tausonite (SrTiO₃), Zr replacing Sr, substitution level 1/8 by r2SCAN+D3(BJ) (remark: doubtful: the moment doesn't fit the electron count, so bands are partly filled on this k-mesh) -> M_tot per cell 0.667 Bohr magnetons, largest on-site spin moment 0.386 Bohr magnetons
SrCuBiS₃ (strontium copper bismuth sulfide) (space group Cmcm, #63), neutral Bi vacancy, 36-atom simulation cell by r2SCAN+rVV10 (remark: doubtful: the moment doesn't fit the electron count, so bands are partly filled on this k-mesh) -> M_tot per cell 2.882 Bohr magnetons, largest on-site spin moment 0.237 Bohr magnetons
Rb₄HCl₃ (space group Cmmm, #65), S replacing Cl (site 1 of 2), substitution level 1/12 by vdW-DF-cx -> M_tot per cell 1 Bohr magnetons, largest on-site spin moment 0.688 Bohr magnetons
CsScHgF₆ (cesium scandium mercury fluoride) (space group P312, #149), neutral Cs self-interstitial, 27-atom simulation cell by r2SCAN+D3(BJ)-ATM -> M_tot per cell 1 Bohr magnetons, largest on-site spin moment 0.206 Bohr magnetons
WO₃ (tungsten oxide) (space group P6₃/mcm, #193), neutral O vacancy (next to 1 W), 24-atom simulation cell by r2SCAN (remark: doubtful) -> M_tot per cell 0.443 Bohr magnetons, largest on-site spin moment 0.058 Bohr magnetons
SrLa₂O₄ (strontium lanthanum oxide) (space group Cmcm, #63), Ba replacing La, 25% Ba-doped by PBEsol+SOC -> M_tot per cell 0.975 Bohr magnetons, largest on-site spin moment 0.357 Bohr magnetons, maximum absolute local orbital moment 0.007 Bohr magnetons
SrVSi₂O₇ (space group P2₁/m, #11), Al replacing vanadium, substitution level 1/4 by LDA+U (remark: doubtful: the moment doesn't fit the electron count, so bands are partly filled on this k-mesh) -> M_tot per cell 2.204 Bohr magnetons, largest on-site spin moment 0.786 Bohr magnetons
CsRb2IrO4 (space group I-4m2), neutral O interstitial, 32-atom cell by vdW-DF-C09 -> M_tot per cell 7.99 Bohr magnetons, largest on-site spin moment 0.929 Bohr magnetons
Mg₃Cd₃S₄Te₂ (space group Cm, #8), neutral Mg self-interstitial, 36-atom simulation cell by DD-r2SCANH -> M_tot per cell 0.000 Bohr magnetons, largest on-site spin moment 0.000 Bohr magnetons
Lu2ScAlO6 (space group C2/m), Ti substituting for Sc, 1 in 4 by PBEsol -> M_tot per cell 1 Bohr magnetons, largest on-site spin moment 0.642 Bohr magnetons
Hf5S8Se2, neutral Se vacancy in a sheet, 30-atom cell by HSE12s (remark: doubtful) -> M_tot per cell 0.000 Bohr magnetons
berndtite (SnS₂) (space group P3̄m1, #164), Mn replacing Sn, substitution level 1/9 by LDA -> M_tot per cell 3 Bohr magnetons, largest on-site spin moment 2.949 Bohr magnetons
Ruddlesden-Popper Sr₂TiO₄ (space group I4/mmm, #139), Y replacing Sr, substitution level 1/10 by LDA+U (remark: doubtful) -> M_tot per cell 0.111 Bohr magnetons, largest on-site spin moment 0.023 Bohr magnetons
RuCoCu₂ intermetallic (space group P4/mmm, #123), Ag replacing Ru, substitution level 1/9 by r2SCAN (remark: doubtful) -> M_tot per cell 25.68 Bohr magnetons
W₃VS₄Se₄ (space group P3m1, #156), neutral S vacancy (site 1 of 4), 36-atom simulation cell by HSE12 -> M_tot per cell 3.123 Bohr magnetons, largest on-site spin moment 1.194 Bohr magnetons
RbLi₂SbBr₆ (space group R3̄, #148), Sn replacing Sb, substitution level 1/4 by AM05 -> M_tot per cell 0.990 Bohr magnetons, largest on-site spin moment 0.260 Bohr magnetons
ZnO (zinc oxide) (space group I4cm, #108), Ni replacing Zn, substitution level 1/16 by PBEsol+SOC -> M_tot per cell 2.06 Bohr magnetons, largest on-site spin moment 1.528 Bohr magnetons, maximum absolute local orbital moment 0.226 Bohr magnetons
La₂FeAlO₆ (lanthanum iron aluminum oxide) (space group C2/m, #12), Mn replacing Fe, substitution level 1/4 by SOGGA (remark: not the ground state; doubtful: the moment doesn't fit the electron count, so bands are partly filled on this k-mesh) -> M_tot per cell 18.47 Bohr magnetons, largest on-site spin moment 3.923 Bohr magnetons
As2O3, Ge substituting for As (site 2 of 2) in a sheet, 1 in 8 by HLE17 -> M_tot per cell 1 Bohr magnetons, largest on-site spin moment 0.360 Bohr magnetons
Rb2AgCl7 (space group C2/m), neutral Rb vacancy, 40-atom cell by HSE06 -> M_tot per cell 1 Bohr magnetons, largest on-site spin moment 0.140 Bohr magnetons
YLuO₃ (yttrium lutetium oxide) (space group R3c, #161), neutral Lu vacancy, 30-atom simulation cell by PBEsol -> M_tot per cell 3 Bohr magnetons, largest on-site spin moment 0.683 Bohr magnetons
FrLiPo (space group P4/nmm, #129), neutral interstitial Cu atom, 24-atom simulation cell by r2SCAN -> M_tot per cell 0.999 Bohr magnetons
ScCoCuIn (space group F-43m), neutral In-on-Cu antisite, 32-atom cell by r2SCAN (remark: doubtful) -> M_tot per cell 13.34 Bohr magnetons
YScO2 (space group R-3m), V substituting for Sc, 1 in 7 by TM (remark: doubtful) -> M_tot per cell 1.999 Bohr magnetons